- Sr$_{4}$ZnTl (P4/mmm, #123): HSE06 density of electronic states g(E) within roughly 0.2 eV on either side of the Fermi level 0.697 states/eV per atom, VRH shear modulus G 14.66 GPa, aggregate Young's modulus Y (VRH) 34.58 GPa, single-crystal elastic constant C11 43.99 GPa, single-crystal elastic constant C12 3.07 GPa, single-crystal elastic constant C13 9.72 GPa
- Mg3Au2Zn (P4/mmm): BLYP density of electronic states g(E) within roughly 0.2 eV on either side of the Fermi level 0.291 states/eV per atom
- Re$_{3}$Al$_{2}$Si$_{4}$ (C2, #5): vdW-DF3-opt1 density of electronic states g(E) within roughly 0.2 eV on either side of the Fermi level 0.290 states/eV per atom
- La$_{2}$ZnGa (Pmm2, #25): optB88-vdW density of electronic states g(E) within roughly 0.2 eV on either side of the Fermi level 0.872 states/eV per atom, mean Fermi speed 2.720 10⁵ m/s
- Ce$_{2}$O$_{2}$S (P-3m1, #164): mTASK density of electronic states g(E) within roughly 0.2 eV on either side of the Fermi level 0.409 states/eV per atom, spin polarization ratio near the Fermi energy 100 %, largest local magnetic moment (spin contribution) 0.949 μ_B
- SrIrNiB$_{2}$ (I-4m2, #119): r²SCAN+rVV10 density of electronic states g(E) within roughly 0.2 eV on either side of the Fermi level 0.331 states/eV per atom
- AuSn2Sb (R3m): r²SCAN+SOC density of electronic states g(E) within roughly 0.2 eV on either side of the Fermi level 0.497 states/eV per atom, mean Fermi speed 8.416 10⁵ m/s
- PdNiSn$_{4}$ (P4/mmm, #123): vdW-DF3-opt1 density of electronic states g(E) within roughly 0.2 eV on either side of the Fermi level 0.449 states/eV per atom
- Sn$_{3}$C (R-3m, #166): BEEF-vdW density of electronic states g(E) within roughly 0.2 eV on either side of the Fermi level 0.374 states/eV per atom
- Nb$_{2}$AuC (R3m, #160): HSE12s density of electronic states g(E) within roughly 0.2 eV on either side of the Fermi level 0.561 states/eV per atom, mean Fermi speed 4.733 10⁵ m/s
- BaZnGa$_{2}$Mg (I-4m2, #119): BEEF-vdW density of electronic states g(E) within roughly 0.2 eV on either side of the Fermi level 0.465 states/eV per atom
- VNbCSn (P-6m2): rev-vdW-DF2 density of electronic states g(E) within roughly 0.2 eV on either side of the Fermi level 0.595 states/eV per atom
- MgAu$_{6}$In (P-6m2, #187): r²SCAN+rVV10 (remark: doubtful) density of electronic states g(E) within roughly 0.2 eV on either side of the Fermi level 0.282 states/eV per atom
- PtCoO$_{2}$ (R-3m, #166), +2.4% biaxial strain in the (0001) plane: WC (remark: doubtful: the average over energy may be far from the value at the Fermi level itself, and can even change the other way) density of electronic states g(E) within roughly 0.2 eV on either side of the Fermi level 0.148 states/eV per atom
- SrTiPt2Ga (I-4m2), -1% biaxial strain in the (001) plane: HISS density of electronic states g(E) within roughly 0.2 eV on either side of the Fermi level 0.679 states/eV per atom, energy relative to the unstrained structure 1.679 meV atom⁻¹, average in-plane stress (tensile positive) -1.131 GPa
- MgPt$_{5}$As (P4/mmm, #123): PBEsol density of electronic states g(E) within roughly 0.2 eV on either side of the Fermi level 0.430 states/eV per atom
- NiSi$_{2}$ (Fm-3m, #225), +3% uniaxial strain along [110], other dimensions held: LDA density of electronic states g(E) within roughly 0.2 eV on either side of the Fermi level 0.307 states/eV per atom, mean Fermi speed 6.699 10⁵ m/s
- Rh$_{3}$PdGa$_{2}$ (P-3m1, #164): MN15-L density of electronic states g(E) within roughly 0.2 eV on either side of the Fermi level 0.632 states/eV per atom
- VW$_{3}$CN$_{3}$ (Amm2, #38): LDA density of electronic states g(E) within roughly 0.2 eV on either side of the Fermi level 0.418 states/eV per atom
- BaPt$_{3}$ (R-3m, #166), -4.5% uniaxial strain along [11-20], other dimensions held: PBEsol density of electronic states g(E) within roughly 0.2 eV on either side of the Fermi level 0.572 states/eV per atom, mean Fermi speed 5.187 10⁵ m/s, energy relative to the unstrained structure 41.90 meV atom⁻¹, applied uniaxial stress (σ > 0 for tension) -12.50 GPa
- HfPt$_{2}$Se$_{6}$ (P-3m1, #164), at 8 GPa: WC density of electronic states g(E) within roughly 0.2 eV on either side of the Fermi level 0.155 states/eV per atom
- V$_{2}$CGe (P6$_{3}$/mmc, #194), at 6 GPa: LDA density of electronic states g(E) within roughly 0.2 eV on either side of the Fermi level 0.616 states/eV per atom
- NiSnGe (F-43m, #216): optPBE-vdW density of electronic states g(E) within roughly 0.2 eV on either side of the Fermi level 0.419 states/eV per atom, mean Fermi speed 7.885 10⁵ m/s, VRH shear modulus G 22.89 GPa, aggregate Young's modulus Y (VRH) 63.07 GPa, single-crystal elastic constant C11 131.3 GPa, single-crystal elastic constant C12 62.99 GPa
- MgCo2In (Fm-3m): HSE06 density of electronic states g(E) within roughly 0.2 eV on either side of the Fermi level 0.303 states/eV per atom, mean Fermi speed 7.362 10⁵ m/s